Computed values

formula	system	theory	remark	energy of molecular adsorption, with negative values meaning bound [eV]
OH-terminated amorphous SiO2 (4.1 OH nm⁻²)	ZrCl4 adsorbed on a full inhibitor layer of (dimethylamino)trimethylsilane (bound by SiMe3(NMe2) + H* → SiC3H9* + C2H7N; 2.8 per nm²), less one molecule per cell,, supercell area of 1.45 nm²	rev-vdW-DF2//r2SCAN+rVV10	not checked against measurements; one patch of a glass that a learned potential made; the slab has a lower form	-0.71